Compound  System  Theory  Remark  Result
an extra H atom in amorphous TaC  mean over cells, without zero-point energy  RPBE on rescaled r²SCAN geometries  not checked against measurements; the glass itself settled at a site, which makes this unsure; for H in metallic glasses such barriers are mostly above the measured ones; a learned potential made the glass  energy barrier to diffusion E$_{diff}$ 1.44 eV
Si-rich a-SiN:H with 13 at.% H (Si$_{52}$N$_{56}$H$_{16}$ model)  one N2 molecule  transition-state theory on r²SCAN+rVV10  not checked against measurements; the glass is a bond-switching model; for the intact gas, which may also react with the glass; may be too low, as a cell with no path isn't counted; uncertain by an order of magnitude or more; a real film may be far more permeable; in some cells the gas reacts beyond the saddle, or the gas is partly an ion, which semilocal DFT favours  log10 P (P in mol m⁻¹ s⁻¹ Pa⁻¹, dilute gas, 25 °C, median of 3 cells) -88.9; log10 P (P in mol m⁻¹ s⁻¹ Pa⁻¹, dilute gas, 200 °C, median of 3 cells) -61.8; log10 P (P in mol m⁻¹ s⁻¹ Pa⁻¹, dilute gas, 400 °C, median of 3 cells) -48.1
Si dangling bond with one back bond each to Ge, O and Si near the SiO$_{2}$/Si$_{0.5}$Ge$_{0.5}$(001) interface (Si$_{0.5}$Ge$_{0.5}$ strained to Si)  0.7 Å into the Si0.5Ge0.5 from interface 2, total charge 0, reaction: Si-H + HF → Si-F + H2  r²SCAN  one path at one site in one model; the products have a lower arrangement; only H's modes are counted; not checked against measurements  zero-point energy correction to the forward activation energy, with hydrogen -0.118 eV; ZPE correction to the forward barrier (D) -0.083 eV; ZPE correction to the reverse activation energy (H) -0.009 eV; ΔZPE of the reverse barrier with deuterium -0.006 eV; ΔZPE of reaction for H -0.109 eV; ZPE(final state) − ZPE(initial state), D isotope -0.077 eV
carbon on the oxygen site with added hydrogen near the interface of a-Al$_{2}$O$_{3}$ on a-InGaZn$_{4}$O$_{7}$  z = 0.3 Å into amorphous Al$_{2}$O$_{3}$, with z = 0 at interface 1  HSE  one site in one model; includes a wider rearrangement of the stack; its depth differs with its charge; the passivant doesn't stay bonded at the defect; a nearby site is lower; a lower state of another sort isn't counted; an unsure charge correction; not checked against measurements  reaction energy for defect passivation using H$_{2}$ molecules as source or sink of atoms, Fermi level at the middle of the amorphous InGaZn$_{4}$O$_{7}$ band gap (exothermic negative) -1.34 eV
reaction OH* → H* + O* on Ru/Si-terminated CsCl-type RuSi(110) precovered with 13.4 O per nm²  supercell area of 0.97 nm²  RPBE//rev-vdW-DF2  the layer has a lower arrangement that the search missed; the barrier may be too high, as the path starts above the reactants' lowest state; the surface itself rearranges; counts from the reactant's rearranged layer; the top may be too high, as its layer is in a higher form than the reactant's; may include a further rebuilding of the surface  difference in gas-referenced transition-state energy between the covered and clean surfaces (covered − clean) 0.23 eV
one Ta atom on free-standing pristine monolayer 1H-MoS2, at 2% biaxial tension  -  HSE06+rVV10 on r²SCAN+rVV10 geometries  the same calculation in r2SCAN+rVV10 missed its lab check; a lower state that displaces an atom of the sheet isn't counted  E$_{b}$ at the lowest-energy site, relative to the free atom (positive = bound) 4.76 eV
clean (110) surface of molybdenum  band of the antisymmetric deformation of CH3 bonded to Mo and Si (the higher in wavenumber of 2 such; 2 modes per cell) at the reacting site before the step Cl* + SiMe3* → SiMe3Cl (earlier: SiMe3Cl dissociates at its bond to Cl), 1.1 nm² surface cell  GGA-PBEsol  such values missed their lab check in r2SCAN+rVV10  intensity-weighted average harmonic wavenumber 1403 cm⁻¹
oxygen vacancy near the a-HfO$_{2}$/a-SiO$_{2}$ interface (model 2)  5.3 Å into the amorphous SiO2 from interface 1, total charge 0, reaction: Si-Si + H2 → Si-H + H-Si  r²SCAN  one path at one site in one model; not checked against measurements  initial-state energy relative to the isolated neutral site and gas-phase H$_{2}$ 0.05 eV; ΔE$_{TS}$ vs. neutral site + H$_{2}$(g) 1.85 eV; E$_{FS}$ − E(site⁰) − E(H$_{2}$, gas) -1.12 eV